We ran r2SCAN on Ag4Au7Ge in P-1 and found that its germanium 4p occupation number per atom is 2.9 and its centroid of the occupied Ge 4p PDOS (E_F = 0) is -4.00 eV. When Bi2Au2Ba in I4/mmm is calculated with r2SCAN+rVV10, the barium 5p occupation number per atom is 6.0, the centroid of the occupied Ba 5p PDOS (E_F = 0) is -13.81 eV, the gold 5d occupation number per atom is 9.7, the centroid of the occupied Au 5d PDOS (E_F = 0) is -4.36 eV, the bismuth 6s occupation number per atom is 1.9 and the centroid of the occupied Bi 6s PDOS (E_F = 0) is -10.93 eV. We ran r2SCAN on ZnAu8Cu2 in C2/m and found that its copper 3d occupation number per atom is 9.8, its centroid of the occupied Cu 3d PDOS (E_F = 0) is -2.39 eV, its gold 5d occupation number per atom is 9.8, its centroid of the occupied Au 5d PDOS (E_F = 0) is -4.57 eV, its zinc 3d occupation number per atom is 10 and its centroid of the occupied Zn 3d PDOS (E_F = 0) is -7.75 eV. We ran r2SCAN+rVV10 on ordered Rb0.25K0.75I in P2/c and found that its rubidium 4p occupation number per atom is 6.0, its VBM-referenced center of mass of the occupied Rb 4p partial DOS is -9.35 eV, its potassium 3p occupation number per atom is 6.0, its VBM-referenced center of mass of the occupied K 3p partial DOS is -12.27 eV, its iodine 5p occupation number per atom is 5.7 and its VBM-referenced center of mass of the occupied I 5p partial DOS is -0.55 eV. When KCdVBr6 in C2/c is calculated with r2SCAN+U+rVV10, the potassium 3p occupation number per atom is 6.0, the VBM-referenced center of mass of the occupied K 3p partial DOS is -12.15 eV, the cadmium 4d occupation number per atom is 10, the VBM-referenced center of mass of the occupied Cd 4d partial DOS is -7.20 eV, the vanadium 3d occupation number per atom is 3.4 and the VBM-referenced center of mass of the occupied V 3d partial DOS is -1.54 eV. We ran r2SCAN on Mg2RhCu2 in R-3m and found that its rhodium 4d occupation number per atom is 9.0, its centroid of the occupied Rh 4d PDOS (E_F = 0) is -2.06 eV, its copper 3d occupation number per atom is 9.8 and its centroid of the occupied Cu 3d PDOS (E_F = 0) is -2.77 eV. When Cr2AsN in Pmmn is calculated with r2SCAN, the nitrogen 2p occupation number per atom is 4.2 and the centroid of the occupied N 2p PDOS (E_F = 0) is -5.19 eV. When WCs2F6 in P-3m1 is calculated with r2SCAN+U, the cesium 5p occupation number per atom is 6.0, the VBM-referenced center of mass of the occupied Cs 5p partial DOS is -7.55 eV, the tungsten 5d occupation number per atom is 3.3, the VBM-referenced center of mass of the occupied W 5d partial DOS is -3.96 eV, the fluorine 2p occupation number per atom is 5.6 and the VBM-referenced center of mass of the occupied F 2p partial DOS is -4.82 eV. We ran r2SCAN on SnSrGe in P63/mmc and found that its germanium 4p occupation number per atom is 3.2 and its centroid of the occupied Ge 4p PDOS (E_F = 0) is -3.26 eV. When C18H6Mn3O12 in P21/c is calculated with r2SCAN+rVV10, the oxygen 2p occupation number per atom is 4.7 and the VBM-referenced center of mass of the occupied O 2p partial DOS is -5.37 eV. When La4Te7 in P-42m is calculated with r2SCAN+rVV10, the lanthanum 5d occupation number per atom is 2.0, the lanthanum 4f occupation number per atom is 0.2, the centroid of the occupied La 4f PDOS (E_F = 0) is -2.18 eV, the tellurium 5s occupation number per atom is 1.7, the centroid of the occupied Te 5s PDOS (E_F = 0) is -11.30 eV and the tellurium 5p occupation number per atom is 4.4. When Ga2Zn7Cu2 in C2/m is calculated with r2SCAN, the copper 3d occupation number per atom is 9.8, the centroid of the occupied Cu 3d PDOS (E_F = 0) is -4.00 eV, the zinc 3d occupation number per atom is 10, the centroid of the occupied Zn 3d PDOS (E_F = 0) is -8.04 eV, the gallium 4s occupation number per atom is 1.5 and the centroid of the occupied Ga 4s PDOS (E_F = 0) is -6.86 eV. We ran r2SCAN+U+rVV10 on MoKCs2Br6 in Fm-3m and found that its cesium 5p occupation number per atom is 6.0, its VBM-referenced center of mass of the occupied Cs 5p partial DOS is -6.98 eV, its potassium 3p occupation number per atom is 6.0, its VBM-referenced center of mass of the occupied K 3p partial DOS is -12.16 eV, its molybdenum 4d occupation number per atom is 4.6 and its VBM-referenced center of mass of the occupied Mo 4d partial DOS is -2.37 eV. We ran r2SCAN+rVV10 on TiLiRbSe3 in C2/c and found that its rubidium 4p occupation number per atom is 6.0, its VBM-referenced center of mass of the occupied Rb 4p partial DOS is -10.57 eV, its titanium 3d occupation number per atom is 2.6, its VBM-referenced center of mass of the occupied Ti 3d partial DOS is -2.39 eV, its selenium 4p occupation number per atom is 4.9 and its VBM-referenced center of mass of the occupied Se 4p partial DOS is -2.16 eV. We ran r2SCAN+rVV10 on Au2LaCaSb2 in P63/mmc and found that its antimony 5s occupation number per atom is 1.7, its centroid of the occupied Sb 5s PDOS (E_F = 0) is -9.66 eV, its antimony 5p occupation number per atom is 4.1 and its centroid of the occupied Sb 5p PDOS (E_F = 0) is -2.81 eV. When AlPdNi4As in P4/mmm is calculated with r2SCAN, the nickel 3d occupation number per atom is 8.9, the centroid of the occupied Ni 3d PDOS (E_F = 0) is -1.95 eV, the palladium 4d occupation number per atom is 9.3, the centroid of the occupied Pd 4d PDOS (E_F = 0) is -3.94 eV, the aluminum 3p occupation number per atom is 2.3 and the centroid of the occupied Al 3p PDOS (E_F = 0) is -4.18 eV. When Eu2SiN3 in Cmce is calculated with r2SCAN, the nitrogen 2p occupation number per atom is 4.2 and the centroid of the occupied N 2p PDOS (E_F = 0) is -3.16 eV. When Fe9Mo2Nb in R-3m is calculated with r2SCAN, the niobium 4d occupation number per atom is 4.3, the centroid of the occupied Nb 4d PDOS (E_F = 0) is -2.57 eV, the molybdenum 4d occupation number per atom is 5.4, the centroid of the occupied Mo 4d PDOS (E_F = 0) is -2.40 eV, the iron 3d occupation number per atom is 6.7 and the centroid of the occupied Fe 3d PDOS (E_F = 0) is -2.70 eV. We ran r2SCAN on Ca3Fe2Cu2As4 in P2/c and found that its arsenic 4p occupation number per atom is 4.6 and its centroid of the occupied As 4p PDOS (E_F = 0) is -3.18 eV. We ran r2SCAN on Ca2MgMoN4 in Pmn21 and found that its molybdenum 4d occupation number per atom is 3.8, its VBM-referenced center of mass of the occupied Mo 4d partial DOS is -3.30 eV, its nitrogen 2p occupation number per atom is 4.5 and its VBM-referenced center of mass of the occupied N 2p partial DOS is -1.78 eV. When Ga2BaGe2 in Cmcm is calculated with r2SCAN, the germanium 4s occupation number per atom is 1.4, the centroid of the occupied Ge 4s PDOS (E_F = 0) is -8.83 eV, the germanium 4p occupation number per atom is 3.0 and the centroid of the occupied Ge 4p PDOS (E_F = 0) is -3.30 eV. We ran r2SCAN on SnFe2CrC in C2/m and found that its chromium 3d occupation number per atom is 5.2, its centroid of the occupied Cr 3d PDOS (E_F = 0) is -2.13 eV, its iron 3d occupation number per atom is 6.6, its centroid of the occupied Fe 3d PDOS (E_F = 0) is -2.98 eV, its tin 5s occupation number per atom is 1.4 and its centroid of the occupied Sn 5s PDOS (E_F = 0) is -8.67 eV. When lutetium carbodiimide in R32 is calculated with r2SCAN, the lutetium 5d occupation number per atom is 1.3, the VBM-referenced center of mass of the occupied Lu 5d partial DOS is -3.87 eV, the lutetium 4f occupation number per atom is 14, the VBM-referenced center of mass of the occupied Lu 4f partial DOS is -2.93 eV, the carbon 2p occupation number per atom is 1.9 and the VBM-referenced center of mass of the occupied C 2p partial DOS is -4.72 eV. We ran r2SCAN on AlPtNi2 in P4/mmm and found that its nickel 3d occupation number per atom is 8.8, its centroid of the occupied Ni 3d PDOS (E_F = 0) is -1.86 eV, its platinum 5d occupation number per atom is 9.0, its centroid of the occupied Pt 5d PDOS (E_F = 0) is -4.12 eV, its aluminum 3p occupation number per atom is 2.3 and its centroid of the occupied Al 3p PDOS (E_F = 0) is -4.63 eV. We ran r2SCAN on Cs5Ac2F12 in C2/m and found that its cesium 5p occupation number per atom is 5.9, its centroid of the occupied Cs 5p PDOS (E_F = 0) is -4.93 eV, its actinium 6d occupation number per atom is 0.9, its centroid of the occupied Ac 6d PDOS (E_F = 0) is -1.64 eV, its actinium 5f occupation number per atom is 0.4 and its centroid of the occupied Ac 5f PDOS (E_F = 0) is -1.13 eV. We ran r2SCAN on magnesium sulfite in P21/c and found that its sulfur 3p occupation number per atom is 2.1, its VBM-referenced center of mass of the occupied S 3p partial DOS is -5.31 eV, its oxygen 2p occupation number per atom is 5.0 and its VBM-referenced center of mass of the occupied O 2p partial DOS is -3.68 eV. When SnAg4Ba in F-43m is calculated with r2SCAN, the tin 5p occupation number per atom is 3.5 and the centroid of the occupied Sn 5p PDOS (E_F = 0) is -1.84 eV. We ran r2SCAN+rVV10 on C13H17BrN2O in P21 and found that its carbon 2p occupation number per atom is 2.8, its VBM-referenced center of mass of the occupied C 2p partial DOS is -5.14 eV, its hydrogen 1s occupation number per atom is 0.7, its VBM-referenced center of mass of the occupied H 1s partial DOS is -5.76 eV, its oxygen 2p occupation number per atom is 4.4 and its VBM-referenced center of mass of the occupied O 2p partial DOS is -4.89 eV. We ran r2SCAN on PtGeBi in P213 and found that its bismuth 6s occupation number per atom is 1.8, its centroid of the occupied Bi 6s PDOS (E_F = 0) is -10.92 eV, its bismuth 6p occupation number per atom is 3.0 and its centroid of the occupied Bi 6p PDOS (E_F = 0) is -3.13 eV. We ran r2SCAN on Fr3Rb2IO6 in C2/m and found that its rubidium 4p occupation number per atom is 6.0, its VBM-referenced center of mass of the occupied Rb 4p partial DOS is -10.06 eV, its iodine 5p occupation number per atom is 1.5, its VBM-referenced center of mass of the occupied I 5p partial DOS is -5.26 eV, its oxygen 2p occupation number per atom is 5.2 and its VBM-referenced center of mass of the occupied O 2p partial DOS is -1.58 eV. When UCsO3Cl in P21/m is calculated with r2SCAN, the cesium 5p occupation number per atom is 6.0, the VBM-referenced center of mass of the occupied Cs 5p partial DOS is -6.57 eV, the uranium 6d occupation number per atom is 1.7, the VBM-referenced center of mass of the occupied U 6d partial DOS is -3.37 eV, the uranium 5f occupation number per atom is 2.6 and the VBM-referenced center of mass of the occupied U 5f partial DOS is -1.99 eV. We ran r2SCAN on Pt2YSi2 in P4/nmm and found that its yttrium 4d occupation number per atom is 2.2, its centroid of the occupied Y 4d PDOS (E_F = 0) is -2.94 eV, its platinum 5d occupation number per atom is 8.9, its centroid of the occupied Pt 5d PDOS (E_F = 0) is -4.62 eV, its silicon 3p occupation number per atom is 2.9 and its centroid of the occupied Si 3p PDOS (E_F = 0) is -4.40 eV.